First-principles data

When BMe3 adsorbed on bare Ru(0001) (molecular adsorption, coverage 0.99 nm⁻²) is calculated with vdW-DF2 (remark: the same calculation in r2SCAN+rVV10 missed its lab check), the binding energy to the surface (negative if bound) is -0.35 eV. We ran HSE06-D3(BJ)//r²SCAN+rVV10 on the reaction O-SiH(NMe2)2* + NH2 → O-Si(NMe2)2* + NH3 (hydrogen abstraction by a radical; following O-H* + SiH(NMe2)3 → O-SiH(NMe2)2* + HNMe2; the grafted Si is bonded to one O of the surface) on α-cristobalite SiO2(101) with 4.9 single silanols per nm² (1.63 nm² cell) and found that its calculated pre-reaction bandgap of the thin slab with surface states included is 5.27 eV, its top of the slab's occupied states referenced to vacuum before the step is -6.13 eV, its lowest unoccupied orbital energy of the unreacted slab on the vacuum scale is -0.86 eV, its calculated band gap Eg of the thin slab with surface states at the transition-state geometry is 2.79 eV, its calculated final-state band gap Eg of the thin slab (with surface states, without any gas-phase product) is 2.80 eV and its vacuum-referenced highest occupied level of the reacted slab once any volatile product has desorbed is -4.89 eV. We ran harmonic transition-state theory on optB88-vdW//rev-vdW-DF2 on the formation of NH2NH* and H* from N2H4* on the Mo/N-terminated β-Mo2N(001) slab (remark: the same calculation in rev-vdW-DF2 missed its lab check on barriers) and found that its decadic logarithm of the forward rate coefficient in s⁻¹ at 200 °C is 8.6, its decadic logarithm of the forward rate coefficient in s⁻¹ at 300 °C is 9.4, its decadic logarithm of the forward rate coefficient in s⁻¹ at 400 °C is 10.0, its base-10 logarithm of the per-site reverse rate constant in s⁻¹ at 300 °C and unit coverages is 2.4 and its log10 of the reaction probability per gas-surface collision at 300 °C is 0.0. We ran vdW-DF2 on Si2Cl6 adsorbed on Ir(111), with a quarter layer of O in fcc hollows (2×2) (coverage 0.98 per nm², reacted: split into SiCl2 (on Ir and O), SiOCl3 (with O from the surface, on Ir) and Cl (on Ir), 1 Si-Si and 1 Si-Cl bonds opened) (remark: not checked against measurements; other products may be lower) and found that its ΔE_ads, reactive, from the gas phase (exothermic < 0) is -3.59 eV. When the reaction Mo(CH2CHCH2)Cp(CO)2(g) + 9 O2(g) → Mo(s) + 10 CO2(g) + 5 H2(g) is calculated with RPBE//rev-vdW-DF2 (remark: this method missed its lab check, putting depositions too far uphill), the electronic contribution to the reaction energy is -36.02 eV, the ΔG_rxn (200 °C, each gas at 1 bar) is -39.18 eV, the ΔG_rxn (300 °C, each gas at 1 bar) is -39.71 eV and the ΔG_rxn (400 °C, each gas at 1 bar) is -40.25 eV. When a surface O atom (bonded to 2 Hf, and to C of the adsorbate; accepting an H bond from O; 1.8 Å below the adsorbate-free surface's top heavy atom) beside intact adsorbed hexafluoroacetylacetone (enol) on amorphous HfO2 with 6.7 OH per nm² (coverage 0.84 per nm²) is calculated with r²SCAN on r²SCAN+rVV10 geometries (remark: one small patch, and a learned potential made the glass; at best metastable, as a reacted form is lower; a bond of the surface opens), the ground-state Bader charge of O is -1.26 e and the final-state partial charge on O from Bader analysis, including the charge of the core hole is -0.75 e. When an O atom (bonded to 2 Ga and 1 Zn; 2.67 Å from the defect) at interstitial H (charge +1; as a hydroxyl; nearest metals Zn at 2.3 Å, Ga at 2.4 Å, Zn at 2.4 Å, In at 2.6 Å and Zn at 2.7 Å) in amorphous InGaZnO4 (cooled at 3 K/ps) is calculated with LAK on r²SCAN geometries (remark: such values missed their lab check; a learned potential made the glass), the oxygen-17 quadrupolar coupling C_Q is 4.35 MHz. When a single Hf-for-W substitution in the uppermost atomic plane of W(110) is calculated with RPBE on rescaled rev-vdW-DF2 geometries (remark: the same calculation in rev-vdW-DF2 missed its lab check on pure metals), the E_f(Hf_W) with respect to solid Hf and W is -1.04 eV and the solute segregation energy (zero at the corresponding site 4.4 Å deep, negative where this site is more stable) is -0.82 eV. We ran r²SCAN+rVV10 on a surface N atom (bonded to 2 H and Si, and to Hf of the adsorbate; donating an H bond to N; 0.2 Å above the adsorbate-free surface's top heavy atom) beside the adsorbed product of the step N-Hf(NMe2)3* + N2H4 → N-Hf(NMe2)2(NHNH2)* + HNMe2 (earlier: Hf(NMe2)4 binds at N-H and loses NMe2 as HNMe2) on β-Si3N4(0001) termination carrying 6.0 NH2 + 6.0 NH per nm² (at a coverage of 0.67/nm²) (remark: the product may have lower forms) and found that its shortest N-H bond distance is 1.02 Å, its d_max(N–H) is 1.03 Å, its bond distance R(N–Si) is 1.75 Å, its surface–adsorbate N–Hf bond length is 2.50 Å and its donated H-bond length (H···N) is 1.94 Å. When a Ga atom (bonded to 4 O; 3.64 Å from the defect) at an O vacancy holding one H (charge -1; as H on metal; the missing O was bonded to 2 Ga and 2 Zn; nearest metals Ga at 1.3 Å, Zn at 1.8 Å, Zn at 2.1 Å, Zn at 3.2 Å and Zn at 3.4 Å) in non-crystalline Ga-Zn oxide of metal composition Ga:Zn = 1:1 is calculated with r2SCAN (remark: not checked against measurements; a learned potential made the glass; metals trap two of the electrons, and in HSE06 such forms are almost never as stable as charge +1; without the cell's charged background, about 0.2 eV higher per unit of positive charge; with the core hole its sign may differ), the initial-state Ga 1s binding energy relative to the average for gallium in the defect-free film is -0.18 eV and the initial-state contribution to the Ga 1s binding energy shift, referenced to the same atom with no defect present is -0.10 eV. We ran HSE06 on interstitial C next to interstitial H in 4H-SiC (space group P63mc) (4H polytype, charge 0, spin 1/2, about Cs symmetry, nucleus: C with 1 C at 1.40 Å and 2 Si at 1.77 to 1.78 Å, part of the defect and with the most spin) and found that its ¹³C Fermi contact term a is 45.7 MHz, its b(¹³C) (where A∥ = a + 2b) is 55.3 MHz, its Voronoi spin population of the atom is 0.590 electrons, its s-projected spin magnetization within the atom's PAW sphere is 0.016 electrons and its p-orbital spin population in the atom's PAW sphere is 0.301 electrons. When an N atom (bonded to N) of intact adsorbed N2 on bare Rh(111) (coverage 1.01 per nm²) is calculated with PBEsol ΔSCF on r²SCAN+rVV10 geometries (remark: not checked against measurements), the N 1s BE shift vs. N bound to N in N2(g), with the adsorbate-free surface's work function added is -5.69 eV. When atomic Br adsorbed on Si(100)-(2×1), with one Cl on each dimer atom (surface coverage 0.85 /nm²) is calculated with r²SCAN+rVV10 (remark: a bond of the surface opens), the minimum Br-Si distance between adsorbate Br and surface Si is 2.25 Å. When SiMe3(NMe2) adsorbed on fluorinated α-Al2O3(0001), with 15.3 bridging F per nm² (molecular adsorption, coverage 0.73 nm⁻²) is calculated with r²SCAN+rVV10, the min. nonbonded d(H···F), H in adsorbate, F in surface is 2.54 Å and the maximum adsorption-induced Si–N bond length change is 0.013 Å. We ran r²SCAN+rVV10 on rev-vdW-DF2 geometries on an ordered monolayer of the thiol C2H6S (R-SH → RS* + ½ H2, R = ethyl) on unmodified copper (111) (surface density 5.21 molecules per nm², 2 in each cell) (remark: this kind of calculation missed its lab check; without the metal adatoms that real thiolates bind; such changes were mostly too negative) and found that its change in work function after coating (Δφ) is -1.49 eV. We ran r2SCAN on the H-Mg pair (H_i–Mg_Al) in wurtzite aluminum nitride (space group P6_3mc, hexagonal) (most stable configuration of each charge state) (remark: not checked against measurements) and found that its Ω_rel at q = 0 is 6.8 Å^3, its dE_f/dε for biaxial strain in the (001) plane, tension positive, q = 0 is -132 meV/%, its dE_f/dε for uniaxial stress ∥ [100] (ε > 0 in tension, q = 0, min. over orientations) is -70 meV/% and its dE_f/dε for uniaxial stress ∥ [100] (ε > 0 in tension, q = 0, max. over orientations) is -36 meV/%. We ran HSE06 band edges on the r²SCAN+rVV10 line-up on a shorted capacitor of wurtzite GaN (0001) between Cr(110) electrodes (8 cation planes thick, bcc Cr strained to fit the film, single domain) (remark: this method missed its lab check; an interface reacted; sensitive to spin; carriers spilled into the film in r2SCAN+rVV10, so barriers and fields reflect a pinned band edge, not the interface; in GaN, electron barriers came out too high and hole barriers too low) and found that its conduction-band offset from the electrode Fermi level (P away from the interface) is 0.28 eV, its electron SBH at the interface on the head side of the polarization vector is 1.81 eV, its hole barrier height for polarization directed away from the interface is 2.95 eV and its p-type SBH (polarization into the interface) is 1.42 eV. When the displacement of 2 H2O from [Cu(H2O)6]²⁺(aq) by C3H5O3⁻(aq) to form [Cu(C3H5O3)(H2O)4]⁺(aq) (ligand, in any protonation state: L-lactate) is calculated with ωB97M-V/SMD//B3LYP-D4 with no outer waters (remark: this method missed its lab check; the method's mean absolute error on like measurements is 8.1 log units), the log10 of the association constant at 25 °C is 8.6 and the standard-state reaction Gibbs free energy (25 °C) is -49.3 kJ mol⁻¹. We ran r2SCAN on an O atom (of a hydroxyl; neighbours In at 2.24 Å (which has 5 O), In at 2.31 Å (5 O), In at 2.52 Å (6 O); H at 0.971 Å; 0.97 Å from the defect) at interstitial H (charge -1; as a hydroxyl; nearest metals In at 2.7 Å, In at 2.7 Å, In at 2.9 Å, In at 3.1 Å and Zn at 3.1 Å) in non-crystalline In-Zn oxide of metal composition In:Zn = 1:1 (remark: such values missed their lab check; a learned potential made the glass; it may ionize in a larger cell; metals trap two of the electrons, and in HSE06 such forms are almost never as stable as charge +1; includes a lasting rearrangement of the glass) and found that its oxygen-17 quadrupolar coupling C_Q is -5.78 MHz and its ηQ is 0.62. When a near-interface C dangling bond (three C–Si back bonds) in Al2O3/4H-SiC(0001) after F addition (1.1 Å from the Al2O3/4H-SiC(000-1) C-face interface (interface 2), on the 4H-SiC side) is calculated with HISS (remark: one site in one model; the site was built around H, so may be tight; a lower structure may be missing; the passivant also bonds to other atoms; not checked against measurements), the defect passivation energy (products minus reactants) for a molecular F2 reservoir, with EF midway between the VBM and CBM of 4H-SiC is -2.63 eV and the passivation reaction energy (negative if exothermic) from HF, releasing 1/2 H2 (Fermi level at mid-gap of 4H-SiC) is 0.41 eV. When gaseous RuF3(OH) (name: trifluoro(hydroxo)ruthenium) is calculated with CCSD(T)//ωB97X-D3(BJ) (remark: not checked against measurements; a ground state's spin is unsure), the ionisation energy (vertical) is 11.86 eV, the ionization energy (adiabatic) is 10.61 eV, the E(neutral) − E(anion) with both at the neutral equilibrium geometry is 3.73 eV and the adiabatic electron affinity EA_ad is 4.07 eV. When H interstitial in an W(110)-electroded amorphous HfO2 stack (z = 8.7 Å from the electrode's outer plane, interface 1, within a-HfO2, 8.8×10¹³ cm⁻²) is calculated with LAK (remark: one site in one model), the stable charge state for EF at the electrode Fermi level is -1 e, the ΔN_Bader of the electrode due to the defect (positive for electrons gained) is -0.34 and the atoms-in-molecules (AIM) net charge on the hydrogen atom is -0.58 e. We ran r²SCAN+rVV10 on B-doped wurtzite AlN with B on 6.25% of cation sites (no applied stress, one SQS realization with cell contents Al45B3N48) and found that its volume per cation is 20.12 Å^3, its axial ratio is 1.603 and its mean wurtzite internal parameter u is 0.3813. We ran scalar-relativistic PBE0 on the isolated neutral B–K diatomic system (state: lowest found, energy reference: free atoms) (remark: not checked against measurements) and found that its interatomic potential at 1.3 Å is 8.476 eV, its interatomic potential at 1.4 Å is 5.996 eV, its interatomic potential at 1.5 Å is 4.268 eV, its interatomic potential at 1.6 Å is 2.981 eV, its interatomic potential at 1.8 Å is 1.195 eV and its interatomic potential at 2 Å is 0.110 eV. We ran transition-state theory with Eckart tunneling on ωB97M-V//ωB97X-D3(BJ) on the gas-phase formation of MoO(CH3O)Cl3 and HCl from MoOCl4 and CH3OH by protonolysis (remark: this method missed its lab check on rates) and found that its log10 of the reaction efficiency k/k_coll at 100 °C in the high-pressure limit is -5.6, its log10 of the reaction efficiency k/k_coll at 200 °C in the high-pressure limit is -5.4, its log10 of the reaction efficiency k/k_coll at 300 °C in the high-pressure limit is -5.3 and its log10 of the reaction efficiency k/k_coll at 400 °C in the high-pressure limit is -5.2. When a (111)-cut slab of cubic ZrO2 (P-43m) with 5 cationic layers and vacuum on both sides (at -6% biaxial strain, bare, held to its symmetry) is calculated with one-shot HSE06 on r²SCAN+rVV10 orbitals and geometries (remark: this method missed its lab check; keeps its phase only while its symmetry is held; the k-mesh can miss a band edge), the IE from the bulk valence band edge (P⁺ face) is 8.33 eV and the ionisation energy from the bulk band edge (polarisation's negative face) is 8.51 eV. When the gas-phase dissociation GaF3 → GaF2 + F is calculated with CCSD(T)//ωB97X-D3(BJ) (remark: not checked against measurements), the BDE(0 K) is 5.25 eV. When polar orthorhombic (space group No. 29) Hf0.5Zr0.5O2 co-substituted with Gd (6.25% of cation sites) and Sc (6.25% of cation sites) plus compensating O-site vacancies (3.12% of O sites) (zero external stress, one Hf14Zr14Gd2Sc2O62 SQS supercell, one domain, index 1 for the long axis and 3 for the polar axis, pointing along P relative to fluorite) is calculated with PBEsol (remark: not checked against measurements; the polar phase is strongly distorted), the piezoelectric strain coefficient d31 is 4.9 pm/V, the piezoelectric strain coefficient d32 is -2.4 pm/V, the piezoelectric strain coefficient d15 is 6.9 pm/V and the piezoelectric strain coefficient d24 is 15.6 pm/V. We ran rev-vdW-DF2 on an ordered monolayer of the carboxylic acid C5H10O2 (R-COOH → RCOO* + ½ H2, R = butyl) on unmodified gold (111) (surface density 5.49 molecules per nm², 2 in each cell) (remark: this kind of calculation missed its lab check; such changes were mostly too negative; without the herringbone reconstruction) and found that its change in work function after coating (Δφ) is -1.03 eV. We ran PBE0-D3(BJ) on gaseous BF3(thf) (thf: tetrahydrofuran) and found that its shortest centre–ligand B–F bond length is 1.357 Å, its upper end of the range of central B to ligand F distances is 1.369 Å, its distance from the central B to the ligand O atom is 1.640 Å, its intrinsic atomic orbital (IAO) charge of the central B atom is 0.92 e and its atoms-in-molecules (AIM) charge of the central B atom is 2.47 e.